Task: estimate the LC-ωPBE-D3(BJ)/SMD//B3LYP-D4 result for the aqueous oxidation of the Si-Ge bond of Si(OH)3-GeH3 (a cluster model of SiGe) by H2O2 with F⁻ (3 further explicit waters, etchant at 1 mol/L, its parts already together, multistep oxidation) (remark: this method missed its lab check; the change with temperature is unreliable; ωB97M-V's barriers for Ge and SiGe are far above those from measured etch rates).
Answer: log10(k_Eyring/s⁻¹) per bond at 80 °C with 1 mol/L pre-associated etchant -1.5

Task: estimate the PBEsol on r²SCAN+rVV10 geometries result for a free-standing wurtzite (P6_3mc) GaN(0001) slab with 7 cation layers (2×2 supercell, 3 × (OH⁻ on the +P face, H⁺ on the −P face), 1 Sc_Ga per 35 Å² cell in the outermost −P cation layer) (remark: not checked against measurements; sensitive to the arrangement of H).
Answer: change in E_vac(positive polar face) − E_vac(negative polar face) due to doping -0.06 eV

Q: What does HSE06 give for Pt_{Ga} in GaN (charge +1, spin 1, about Cs symmetry, nucleus: Ga with 4 N at 1.93 to 1.96 Å, 3.18 Å from the atom with the most spin, mean of 2 alike) (remark: the ground state is unsure)?
A: The nuclear quadrupole coupling constant (NQCC) of gallium-69 is 9.99 MHz, the EFG asymmetry parameter η is 0.49, the Voronoi spin population of the atom is 0.009 electrons and the d-projected spin magnetization within the atom's PAW sphere is 0.006 electrons.

Q: What does rev-vdW-DF2 give for CH₃CH₂OH* → CH₂CH₂OH* + H* on Mo(110) already carrying 5.3 × 10¹⁴ I adatoms/cm² (lateral cell area: 1.12 nm²) (remark: not checked against measurements; the layer rearranges into a higher form than its reference, and a lower one may exist)?
A: The surface reaction energy ΔE, each adsorbate in its own cell is 0.15 eV.

Q: What does a collision-limit estimate on ωB97M(2)//PBE0-D3(BJ) give for the gas-phase reaction InMe2(OtBu) → InMe(OtBu) + Me (remark: not checked against measurements)?
A: The log10 of the upper-bound first-order rate constant (s⁻¹) in the high-pressure limit at 400 °C is -1.9.

Task: estimate the HISS result for substitutional In on an Hf site near the amorphous HfO₂/amorphous In₂O₃ interface (d = 5.4 Å from interface 1 (a-HfO₂ side), 7-coordinated by O, EF = EV of a-In₂O₃, reservoirs tetragonal In and hcp Hf) (remark: one site in one model; a hybrid's energy for a metal is a doubtful reference; not checked against measurements).
Answer: E^f (q = 0) 8.32 eV and E^f (q = -1) 9.47 eV

Q: What does r²SCAN+rVV10 give for the band of the O-H stretch of weakly hydrogen-bonded OH bonded to two Zn (one mode per cell) at the reacting site before the step O-H* + O-SiH3* → (O)2SiH2* + H2 (earlier: SiH3(NiPr2) binds at O-H and loses NiPr2 as HNiPr2) on a-InGaZnO₄ (6.9 OH/nm²) (A_cell = 1.2 nm²) (remark: such values missed their lab check in r2SCAN+rVV10; one small patch, and a learned potential made the glass)?
A: The harmonic wavenumber is 3694 cm^-1 and the harmonic wavenumber after deuteration (H → D) is 2689 cm^-1.

Task: estimate the PBEsol result for anatase TiO2 with 1 Er for Ti and 1 F for O in 16 formula units (lowest arrangement found, stress-free, space group Pm, the ideal anatase cell's axes a ≤ b, single domain at 0 K and fixed strain) (remark: the same calculation in r2SCAN+rVV10 missed its lab check; functionals disagree over twofold along one direction; functionals disagree on whether it's polar; the cell is polar, so this may be a frozen ferroelectric's response).
Answer: mean static relative permittivity 51.4, static relative permittivity along the a axis 54.8, b-axis static dielectric constant 71.7 and static dielectric constant along c 27.8

Task: estimate the rev-vdW-DF2 result for H₂O₂ on the bare tantalum (110) surface (coverage 0.81 per nm², reacted: split into 2 × OH (on Ta), 1 O-O bond opened).
Answer: d_min(O_ads-Ta_surf) 2.20 Å

Task: estimate the transition-state theory with Eckart tunneling on CCSD(T)//ωB97X-D3(BJ) result for the gas-phase abstraction SiH2Cl2 + Br → SiHCl2 + HBr (remark: this method's rates of abstraction were about tenfold off measurements; its basis overbinds saddles with such heavy atoms, so the barrier is probably too low).
Answer: log10 of the bimolecular rate constant in cm³/(molecule·s) at 100 °C (high-pressure limit) -13.2, log10 of the bimolecular rate constant in cm³/(molecule·s) at 200 °C (high-pressure limit) -12.6, log10 of the bimolecular rate constant in cm³/(molecule·s) at 300 °C (high-pressure limit) -12.1 and log10 of the bimolecular rate constant in cm³/(molecule·s) at 400 °C (high-pressure limit) -11.8

Q: What does PBEsol give for the band of the rock of CH3 bonded to Si (mixed with the antisymmetric Si-C stretch of CH3 bonded to Si; the 4th highest in wavenumber of 4 such; one mode per cell) at the reacting site after the step O-H* + SiMe3Cl → O-SiMe2Cl* + CH4 on (101) surface of α-cristobalite SiO₂ with 4.9 Q³ silanols/nm² (A_cell = 1.6 nm²) (remark: not checked against measurements; the product may have lower forms; rough, from few k-points)?
A: The in-plane IR intensity per cell (x + y) is 32 km/mol.

Task: estimate the PBEsol ΔSCF on HSE06 geometries result for a C atom (bonded to 1 F at 1.39 Å and 3 C at 1.55 to 1.64 Å; bonded to the added F; 1.0 Å into the 4H-SiC from the interface at the Si face (0001) of 4H-SiC) at a regular C-C bond with added 2 F (charge 0; 0.4 Å into the 4H-SiC from the interface at the Si face (0001) of 4H-SiC) in a stack of SiO₂/4H-SiC stack with (0001) and (000-1) interfaces (model 4) (remark: atoms' shifts narrowly missed their lab check; one small model of the interface; a bond of the stack has broken; the named bond stays whole, and another breaks).
Answer: C 1s core-level shift relative to the mean binding energy inside defect-free 4H-SiC 4.36 eV, C 1s binding energy shift due to initial-state effects, relative to the line averaged over the 4H-SiC interior before the defect is introduced 3.79 eV and C 1s final-state shift with respect to the mean line in the interior of pristine 4H-SiC 0.57 eV

Task: estimate the r²SCAN+rVV10//rev-vdW-DF2 result for the reaction SiCl2I2* → SiClI2* + Cl* on Si-terminated HfSi(210) (axes b < c < a) (remark: not checked against measurements; a pose with a barely broken bond is lower).
Answer: surface reaction energy ΔE, each adsorbate in its own cell -1.23 eV

Q: What does r²SCAN on HSE06 geometries give for a N_{O}-V_{In} pair in c-In₂O₃ (Q = 0, S = 1, In site, CN 6, avg. d(In–O) = 2.19 Å, ~C1) (remark: such values missed their lab check; not corrected for spin contamination)?
A: The electron spin dipole-dipole part of the fine-structure parameter D is 33410 MHz and the magnitude of the zero-field splitting parameter E (spin-spin contribution only) is 330 MHz.

Q: What does LAK on r²SCAN geometries give for a Ga atom (bonded to 5 O; 3.61 Å from the defect) at interstitial H (charge -1; as a hydroxyl; nearest metals Ga at 2.5 Å, Zn at 2.5 Å, Ga at 2.6 Å, Ga at 2.7 Å and Ga at 2.9 Å) in amorphous Ga-Zn oxide (Ga:Zn = 5:1) (remark: such values missed their lab check; a learned potential made the glass; metals trap two of the electrons)?
A: The ⁷¹Ga quadrupolar coupling constant C_Q is 17.8 MHz.

Task: estimate the B2GP-PLYP-D3(BJ)//ωB97X-D3(BJ) result for the gas-phase dissociative ionization e⁻ + Se(NH2)(NEt2) → Se(NEt2) + NH2⁺ + 2 e⁻ (remark: not checked against measurements).
Answer: thermodynamic threshold (T = 0 K) 13.17 eV

Task: estimate the transition-state theory on HSE06-D3(BJ)//r²SCAN+rVV10 result for the reaction Ge-H* + SiH2Cl2 → Ge-Cl* + SiH3Cl (ligand's swap with surface hydrogen) on Ge(100) (2×1) surface with two H per dimer, one on each dimer atom (lateral cell area of 1.28 nm²) (remark: not checked against measurements).
Answer: lg(k/s⁻¹), adsorbed state → TS, at 300 °C 0.8 and lg(k/s⁻¹), adsorbed state → TS, at 400 °C 2.5

Q: What does PBEsol (partly with r²SCAN force constants) + T-matrix give for the O vacancy in beta-Ga₂O₃ in C2/m (+2 charged defect on a 4-coordinated O site) (remark: not checked against measurements; the defect's scattering is probably a little low; a charged defect's resonance can depend on the cell's size; a lower structure may have been missed; this charge state may not be the stable one)?
A: The f_res,min from the phonon scattering phase shifts, sharp or broad resonance is 3.1 THz.

Q: What does HSE06 + one-dimensional multiphonon theory give for Mg on Ti's site in anatase TiO2 in I41/amd (net spin 1 μB at charge -1 and 0 μB at charge -2) (remark: one charge is never the lowest (negative U); other routes probably dominate; such values missed their lab check badly, and real capture can be far faster)?
A: The electron-capture cross section of the -1 charge state at 300 K, direct multiphonon process is 1.8e-21 cm², the electron-capture cross section of the -1 charge state at 150 K, direct multiphonon process is 4.1e-22 cm², the electron-capture cross section of the -1 charge state at 450 K, direct multiphonon process is 5.7e-21 cm², the direct multiphonon rate coefficient for electron capture at T = 300 K into the defect with initial charge q = -1 is 2.2e-14 cm³/s and the apparent activation energy for thermally activated electron capture, from σn(T) near 300 K, capture at charge -1 is 0.07 eV.

Task: estimate the HSE06 on r²SCAN+rVV10 geometries result for GaN, layered hexagonal, buckling suppressed by constraint, cation-site dopants Mg (16.7%) and Ta (8.33%) (stress-free, Ga₃₆Mg₈Ta₄N₄₈ SQS supercell, one configuration) (remark: not checked against measurements).
Answer: E − Ewz 326.0 meV per formula unit

Task: estimate the r²SCAN+rVV10 result for the ligand transfer F* + TiCl4 → Cl* + TiFCl3, which hands Cl to a top Hf atom (originally bonded to 5 F and 3 O; already with 2 Cl in place of as many F; already 2.8 Å from its original site) on fluorine-terminated m-HfO₂(1̄11) with a F surface density of 18.3 nm⁻² (A = 1.31 nm² per surface cell) (remark: this method missed its lab check on barriers; a higher saddle may lie on the way; a ligand has nearly transferred in the adsorbed state; a lower path may exist; a more strongly bound state lies off this path; includes a rearrangement after desorption; the barrier may be largely the molecule's release from another site; the starting surface has a lower form; the surface is metastable, as it has a lower form).
Answer: overall barrier height with desorption, max(Ej − Ei) for state j after state i 1.54 eV

Q: What does transition-state theory on r²SCAN+rVV10 give for the reaction Si-H* + AlCl3 → Si-Cl* + AlHCl2 (ligand's swap with surface hydrogen) on H-saturated Si(100)-2×1 (two H per dimer, one on each Si) (lateral cell size 1.18 nm²) (remark: not checked against measurements; the products lie above the transition state)?
A: The log10(kf/s⁻¹) at 300 °C starting from the adsorbed pre-reaction complex is 4.8 and the log10(kf/s⁻¹) at 400 °C starting from the adsorbed pre-reaction complex is 5.9.

Q: What does HSE06 give for a Si_{Hf}-V_{Hf} pair in hafnon (HfSiO₄) (charge 0, spin 1, about C1 symmetry, nucleus: Si with 4 O at 1.61 to 1.70 Å, 1.7 Å from the atom with the most spin) (remark: the isotropic part lacks core polarization)?
A: The weakest principal silicon-29 hyperfine coupling is 15.2 MHz, the ²⁹Si A-tensor principal component of second-largest magnitude is 16.6 MHz and the ²⁹Si principal hyperfine coupling constant of largest magnitude is 17.0 MHz.

Task: estimate the r²SCAN on HSE06 geometries result for a Ga_{Al}-Mg_{Al} pair in theta-Al₂O₃ (charge +1, spin 1, on the Al site with 4 O at a mean 1.77 Å and the Al site with 6 O at a mean 1.93 Å, about C1 symmetry, nucleus: Mg with 6 O at 1.94 to 2.12 Å, part of the defect, 2.12 Å from the atom with the most spin) (remark: the isotropic part lacks core polarization).
Answer: isotropic part of the ²⁵Mg hyperfine tensor 1.63 MHz and anisotropic ²⁵Mg hyperfine coupling constant b (A∥ = a + 2b) 0.07 MHz